Q: What does hybrid DFT (HSE06) give for SnMgNa<sub>2</sub>Se<sub>4</sub> in I-4, #82 (pressure: 1 GPa)?
A: The lowest q = 0 optical phonon frequency ν<sub>opt</sub> (minus sign if imaginary) is 55.00 cm⁻¹.

Q: What does DFT-PBEsol give for AuCaO<sub>2</sub> in C2/m, #12 (lattice parameters set to SrAuO<sub>2</sub> values)?
A: The lowest q = 0 optical phonon frequency ν<sub>opt</sub> (minus sign if imaginary) is 50.61 cm⁻¹, the average high-frequency dielectric constant is 6.958 and the zero-frequency electronic refractive index (directional average) is 2.638.

Task: estimate the DFT (r2SCAN) result for Zn<sub>5</sub>CdMgS<sub>7</sub> in R3m, #160.
Answer: lowest q = 0 optical phonon frequency ν<sub>opt</sub> (minus sign if imaginary) 30.00 cm⁻¹

Q: What does PET-OMAD-S (machine-learned potential) give for AlIn<sub>3</sub>As<sub>2</sub>Sb<sub>2</sub> in P3m1, #156 (uniaxial strain ε = +1% along [0001])?
A: The lowest q = 0 optical phonon frequency ν<sub>opt</sub> (minus sign if imaginary) is 29.26 cm⁻¹.

Q: What does DFT (r2SCAN) give for AuSrSF in P4/nmm, #129?
A: The lowest q = 0 optical phonon frequency ν<sub>opt</sub> (minus sign if imaginary) is -129.6 cm⁻¹.

Task: estimate the hybrid DFT (HSE06) result for TaNi2Si2 in I4/mmm.
Answer: lowest q = 0 optical phonon frequency ν<sub>opt</sub> (minus sign if imaginary) 135.9 cm⁻¹

Q: What does DFT (r2SCAN) give for Au<sub>4</sub>Si in I-42m, #121 (uniaxial strain ε = -4.5% along [110])?
A: The lowest q = 0 optical phonon frequency ν<sub>opt</sub> (minus sign if imaginary) is 25.55 cm⁻¹.

Q: What does PET-OMAD-S (machine-learned potential) give for Ge<sub>3</sub>Si<sub>5</sub> in R3m, #160 (uniaxial strain ε = -1.6% along [0001])?
A: The lowest q = 0 optical phonon frequency ν<sub>opt</sub> (minus sign if imaginary) is 55.21 cm⁻¹.

Q: What does DFT-PBEsol give for Mg<sub>3</sub>CaP<sub>2</sub>N<sub>6</sub> in P1, #1?
A: The lowest q = 0 optical phonon frequency ν<sub>opt</sub> (minus sign if imaginary) is 190.7 cm⁻¹, the average high-frequency dielectric constant is 4.474 and the zero-frequency electronic refractive index (directional average) is 2.115.

Q: What does DFT (r2SCAN) give for MnMgO<sub>3</sub> ilmenite (remark: not the ground state)?
A: The lowest q = 0 optical phonon frequency ν<sub>opt</sub> (minus sign if imaginary) is 256.0 cm⁻¹.

Q: What does DFT-PBEsol give for Sr<sub>3</sub>CaS<sub>4</sub> in P4/mmm, #123 (under biaxial strain of -1.5% in the (100) plane)?
A: The lowest q = 0 optical phonon frequency ν<sub>opt</sub> (minus sign if imaginary) is 60.55 cm⁻¹, the average high-frequency dielectric constant is 4.990 and the zero-frequency electronic refractive index (directional average) is 2.234.

Task: estimate the PET-OMat-S (machine-learned potential) result for InCu<sub>4</sub>La in F-43m, #216 (under biaxial strain of +1% in the (001) plane).
Answer: lowest q = 0 optical phonon frequency ν<sub>opt</sub> (minus sign if imaginary) 96.92 cm⁻¹

Task: estimate the r2SCAN+rVV10 result for Sn<sub>2</sub>TiSe<sub>6</sub> in C2/m, #12 (lattice parameters set to ZrSn<sub>2</sub>Se<sub>6</sub> values).
Answer: lowest q = 0 optical phonon frequency ν<sub>opt</sub> (minus sign if imaginary) -106.6 cm⁻¹

Task: estimate the hybrid DFT (HSE06) result for Li5CdCu4 in Cmmm.
Answer: lowest q = 0 optical phonon frequency ν<sub>opt</sub> (minus sign if imaginary) 54.57 cm⁻¹

Q: What does DFT (r2SCAN) give for iridarsenite (iridium diarsenide)?
A: The lowest q = 0 optical phonon frequency ν<sub>opt</sub> (minus sign if imaginary) is 105.1 cm⁻¹, the average lattice thermal conductivity at 300 K is 29.42 W/mK and the average κ<sub>L</sub> at 300 K (isotopically pure) is 29.56 W/mK.

Q: What does DFT-PBEsol give for ZnHg<sub>2</sub>CdTeS<sub>3</sub> in Amm2, #38 (applied [010]–[001] shear of +2.25%)?
A: The lowest q = 0 optical phonon frequency ν<sub>opt</sub> (minus sign if imaginary) is 23.87 cm⁻¹.

Task: estimate the DFT-PBEsol result for Hf<sub>4</sub>BN in Cmmm, #65.
Answer: lowest q = 0 optical phonon frequency ν<sub>opt</sub> (minus sign if imaginary) 35.24 cm⁻¹, dimensionless electron–phonon coupling λ<sub>el</sub>-ph 0.438 and electron mean free path (EMFP) at 300 K 3.991 nm

Q: What does DFT-PBEsol give for NiPt in R-3m, #166 (under biaxial strain of +0.5% in the (11-20) plane)?
A: The lowest q = 0 optical phonon frequency ν<sub>opt</sub> (minus sign if imaginary) is 131.3 cm⁻¹.

Task: estimate the DFT (LDA) result for alpha-oxygen (pressure: 3 GPa).
Answer: lowest q = 0 optical phonon frequency ν<sub>opt</sub> (minus sign if imaginary) 190.6 cm⁻¹

Q: What does PET-OMAD-S (machine-learned potential) give for VHfB<sub>2</sub> in Amm2, #38?
A: The lowest q = 0 optical phonon frequency ν<sub>opt</sub> (minus sign if imaginary) is 221.6 cm⁻¹.

Q: What does optPBE-vdW give for AlHfSe in P4/nmm, #129?
A: The lowest q = 0 optical phonon frequency ν<sub>opt</sub> (minus sign if imaginary) is 79.71 cm⁻¹.

Q: What does hybrid DFT (HSE06) give for ScNiC2 in Amm2?
A: The lowest q = 0 optical phonon frequency ν<sub>opt</sub> (minus sign if imaginary) is 218.8 cm⁻¹.

Q: What does DFT-PBEsol give for Pt<sub>2</sub>W in I4/mmm, #139?
A: The lowest q = 0 optical phonon frequency ν<sub>opt</sub> (minus sign if imaginary) is 76.18 cm⁻¹.

Task: estimate the SevenNet-l3i5 (machine-learned potential) result for GaNi<sub>8</sub> in I4/mmm, #139.
Answer: lowest q = 0 optical phonon frequency ν<sub>opt</sub> (minus sign if imaginary) 141.2 cm⁻¹